First-principles data

AlO₄V (No. 216) by PBEsol → shear modulus (VRH average) 22.98 GPa, aggregate Young's modulus Y (VRH) 64.01 GPa, c11 118.2 GPa, c12 89.71 GPa, c44 31.70 GPa
BCCo₄Sc₂Si₂ (No. 38) by MACE-MPA-0 (machine-learned potential) → shear modulus (VRH average) 76.61 GPa, aggregate Young's modulus Y (VRH) 195.2 GPa, ω_max(Γ) of the simulation cell 478.4 1/cm, mixing energy relative to ScCo₂BSi and ScCo₂CSi in the I4mm structure -13.16 meV atom⁻¹, polycrystalline Poisson's ratio ν (Hill average) 0.274, polycrystalline longitudinal sound velocity 6.506 km/s
Pd₄Ru₂Sc₃Zr₃ (No. 139) by MACE-MPA-0 (machine-learned potential) → shear modulus (VRH average) 40.52 GPa, aggregate Young's modulus Y (VRH) 110.1 GPa, c11 180.6 GPa, c12 96.91 GPa, c13 112.2 GPa, c33 162.7 GPa
Ba₂CuFO₂ (No. 166) by vdW-DF-cx → shear modulus (VRH average) 12.90 GPa, aggregate Young's modulus Y (VRH) 35.43 GPa, c11 78.47 GPa, c12 52.35 GPa, c13 37.90 GPa
AlHgScZn (No. 216) by LDA → shear modulus (VRH average) 11.18 GPa, aggregate Young's modulus Y (VRH) 32.29 GPa, c11 99.17 GPa, c12 92.96 GPa, c44 24.36 GPa, polycrystalline Poisson's ratio ν (Hill average) 0.443
TlGa4AlP6 (P3m1) by PET-OMat-S (machine-learned potential) → shear modulus (VRH average) 42.45 GPa, aggregate Young's modulus Y (VRH) 106.0 GPa, c11 132.3 GPa, c12 41.64 GPa, c13 34.27 GPa, c33 148.5 GPa
NbO₈P₂Pb (No. 12) by SevenNet-0 (machine-learned potential) → shear modulus (VRH average) 25.04 GPa, aggregate Young's modulus Y (VRH) 62.47 GPa, polycrystalline Poisson's ratio ν (Hill average) 0.247, polycrystalline longitudinal sound velocity 3.996 km/s, transverse wave speed c_T in a polycrystalline solid 2.315 km/s, Θ_D (elastic) 313.6 K
BaO₆SrZr₂ (No. 146) by PBEsol → shear modulus (VRH average) 46.81 GPa, aggregate Young's modulus Y (VRH) 123.7 GPa, ω_max(Γ) of the simulation cell 652.2 1/cm, mixing energy relative to SrZrO₃ and BaZrO₃ in the R3̄ structure 0.543 meV atom⁻¹, polycrystalline Poisson's ratio ν (Hill average) 0.321, polycrystalline longitudinal sound velocity 5.704 km/s
Ba₂HfO₆Sc (No. 225) by PET-OMAD-S (machine-learned potential) → shear modulus (VRH average) 77.39 GPa, aggregate Young's modulus Y (VRH) 195.6 GPa, c11 273.3 GPa, c12 70.50 GPa, c44 64.51 GPa, polycrystalline Poisson's ratio ν (Hill average) 0.264
Cd2Zn3Se2Te3 (R3m) by Stillinger-Weber (force field) → shear modulus (VRH average) 24.67 GPa, aggregate Young's modulus Y (VRH) 64.37 GPa, c11 85.35 GPa, c12 37.46 GPa, c13 37.31 GPa, c33 100.8 GPa
In5NP4 (I-4) by GFN1-xTB (tight binding) → shear modulus (VRH average) 25.96 GPa, aggregate Young's modulus Y (VRH) 68.94 GPa, c11 96.36 GPa, c12 49.18 GPa, c13 54.68 GPa, c33 91.06 GPa
As₂GaInO₈ (No. 5) by PBEsol → shear modulus (VRH average) 13.46 GPa, aggregate Young's modulus Y (VRH) 30.11 GPa, ω_max(Γ) of the simulation cell 906.8 1/cm, polycrystalline longitudinal sound velocity 2.749 km/s, transverse wave speed c_T in a polycrystalline solid 1.808 km/s, Θ_D (elastic) 236.2 K
ordered Rb₀.₅K₀.₅Cl (No. 225) by PET-MAD-S 1.6 (machine-learned potential) → shear modulus (VRH average) 9.18 GPa, aggregate Young's modulus Y (VRH) 23.94 GPa, c11 47.35 GPa, c12 6.92 GPa, c44 5.06 GPa, polycrystalline Poisson's ratio ν (Hill average) 0.304; vs experiment: Rb0.5K0.5Cl (alloy, rock salt, Fm-3m): shear modulus 8.34 GPa (300 K, Hill average from single-crystal constants, resonance), Poisson's ratio 0.288 (300 K, Hill average from single-crystal constants, resonance)
AlAs₆In₆Sb (No. 160) by PBEsol → shear modulus (VRH average) 25.95 GPa, aggregate Young's modulus Y (VRH) 67.25 GPa, c11 93.54 GPa, c12 38.18 GPa, c13 31.89 GPa, c33 103.0 GPa
MoNi₃ (No. 223) by PBEsol → shear modulus (VRH average) 43.04 GPa, aggregate Young's modulus Y (VRH) 122.2 GPa, energy relative to the I4/mmm phase 38.69 meV atom⁻¹, polycrystalline Poisson's ratio ν (Hill average) 0.419
MnO₄Zn₃ (No. 215) by PET-OMat-S (machine-learned potential) → shear modulus (VRH average) 36.41 GPa, aggregate Young's modulus Y (VRH) 99.23 GPa, ω_max(Γ) of the simulation cell 495.3 1/cm, mixing energy relative to ZnO and MnO in the F4̄3m structure -5.000 meV atom⁻¹, polycrystalline Poisson's ratio ν (Hill average) 0.363, polycrystalline longitudinal sound velocity 5.749 km/s
O₉Sr₃Ti₂Zr (No. 164) by PBEsol → shear modulus (VRH average) 104.6 GPa, aggregate Young's modulus Y (VRH) 261.9 GPa, c11 312.4 GPa, c12 107.2 GPa, c13 113.2 GPa
CGe₁₃ (No. 119) by PET-OMAD-S (machine-learned potential) → shear modulus (VRH average) 42.35 GPa, aggregate Young's modulus Y (VRH) 106.4 GPa, c11 133.9 GPa, c12 31.83 GPa, c13 51.70 GPa, c33 115.3 GPa
FeMn₄Pd₃ (No. 123) by PET-OMat-S (machine-learned potential) → shear modulus (VRH average) 45.68 GPa, aggregate Young's modulus Y (VRH) 120.8 GPa, c11 154.5 GPa, c12 81.57 GPa, c13 103.6 GPa, c33 134.5 GPa
GaPPd₄Zn (No. 123) by PBEsol → shear modulus (VRH average) 35.21 GPa, aggregate Young's modulus Y (VRH) 98.85 GPa, c11 218.9 GPa, c12 128.6 GPa, c13 159.3 GPa, c33 208.7 GPa
BiIn₄Sb₃ (No. 215) by PET-OMAD-S (machine-learned potential) → shear modulus (VRH average) 19.95 GPa, aggregate Young's modulus Y (VRH) 51.19 GPa, ω_max(Γ) of the simulation cell 171.4 1/cm, mixing energy relative to InSb and InBi in the F4̄3m structure 3.623 meV atom⁻¹, polycrystalline Poisson's ratio ν (Hill average) 0.283, polycrystalline longitudinal sound velocity 3.294 km/s
BaGa₂O₆Pb (No. 148) by PBEsol → shear modulus (VRH average) 42.68 GPa, aggregate Young's modulus Y (VRH) 111.8 GPa, c11 209.8 GPa, c12 82.74 GPa, c13 41.75 GPa
ordered Cs₀.₇₅K₀.₂₅I (No. 65) by PET-MAD-S 1.6 (machine-learned potential) → shear modulus (VRH average) 5.17 GPa, aggregate Young's modulus Y (VRH) 13.05 GPa, ω_max(Γ) of the simulation cell 91.94 1/cm, polycrystalline Poisson's ratio ν (Hill average) 0.261, polycrystalline longitudinal sound velocity 2.117 km/s, transverse wave speed c_T in a polycrystalline solid 1.203 km/s
CuGaMg₂Se₄ (No. 121) by PET-OMAD-S (machine-learned potential) → shear modulus (VRH average) 19.58 GPa, aggregate Young's modulus Y (VRH) 52.48 GPa, c11 69.88 GPa, c12 46.09 GPa, c13 46.67 GPa, c33 73.53 GPa